Calculated properties

amorphous InGaZnO4, O atom (bonded to 1 In, 1 Ga and 2 Zn; to 1 In, 1 Ga and 1 Zn without the defect; 2.37 Å from the defect) at an O vacancy holding one H (charge +1; as H on metal; the missing O was bonded to 1 Ga and 2 Zn; nearest metals Zn at 1.9 Å, Zn at 2.1 Å, Ga at 2.1 Å, Zn at 2.8 Å and In at 3.3 Å); LAK on r²SCAN geometries (remark: such values missed their lab check; a learned potential made the glass; includes a lasting rearrangement of the glass); ¹⁷O NMR quadrupolar coupling parameter C_Q -2.29 MHz